DFT results

compound & space group & system & functional & result \\
\hline
CSeW & Pmn2$_1$, no. 31 & 2D form, 2 monolayers & PBE+D3(BJ) & mean NN distance 2.049 Å; out-of-plane distance between the outermost atoms 10.78 Å; average spacing between adjacent layers 6.487 Å \\
GeSeSnTe & R3m, no. 160 & (11$\bar{2}$0)-oriented surface, 6.3 Å thick film & GGA-PBEsol & mean NN distance 2.637 Å; slab thickness between the outermost nuclei 4.200 Å; shortest interatomic contact 2.553 Å \\
face-centered cubic Co & - & (110)-oriented surface, 13.7 Å thick film & GGA-PBE & mean NN distance 2.426 Å; slab thickness between the outermost nuclei 12.21 Å; shortest interatomic contact 2.363 Å \\
BiSb3Se3Te3 & Cm & sheet, 2 layers & r2SCAN+D3(BJ) & mean NN distance 2.888 Å; out-of-plane distance between the outermost atoms 17.56 Å; average spacing between adjacent layers 10.13 Å \\
Heusler AlCu$_2$Zr & - & (110)-oriented surface, 6.6 Å thick film & GGA-PBEsol & mean NN distance 2.639 Å; slab thickness between the outermost nuclei 4.389 Å; shortest interatomic contact 2.628 Å \\
GeSiTi & F222, no. 22 & (110)-oriented surface, 6.3 Å thick film & GGA-PBEsol & mean NN distance 2.454 Å; slab thickness between the outermost nuclei 5.926 Å; shortest interatomic contact 2.404 Å \\
HfTiN2 & P4/mmm & (110) surface, 8.8 Å film & GGA-PBE & mean NN distance 2.118 Å; slab thickness between the outermost nuclei 6.748 Å; shortest interatomic contact 2.014 Å \\
GeN$_4$Si$_2$ & P2$_1$/m, no. 11 & (010)-oriented surface, 6.0 Å thick film & GGA-PBE & mean NN distance 1.698 Å; slab thickness between the outermost nuclei 4.967 Å; shortest interatomic contact 1.617 Å \\
Pd$_2$Pt$_3$ & C2/m, no. 12 & (001)-oriented surface, 4.4 Å thick film & GGA-PBEsol & mean NN distance 2.671 Å; slab thickness between the outermost nuclei 3.318 Å; shortest interatomic contact 2.662 Å \\
ordered Cd$_{0.6}$Zn$_{0.4}$S & Cm, no. 8 & (010)-oriented surface, 8.1 Å thick film & GGA-PBE & mean NN distance 2.388 Å; slab thickness between the outermost nuclei 6.621 Å; shortest interatomic contact 2.280 Å \\
In$_3$Pd$_2$ & P$\bar{3}$m1, no. 164 & (10$\bar{1}$0)-oriented surface, 8.0 Å thick film & GGA-PBE & mean NN distance 2.734 Å; slab thickness between the outermost nuclei 6.675 Å; shortest interatomic contact 2.653 Å \\
MnP-type GeNi & - & (010)-oriented surface, 5.2 Å thick film & GGA-PBE & mean NN distance 2.332 Å; slab thickness between the outermost nuclei 3.359 Å; shortest interatomic contact 2.329 Å \\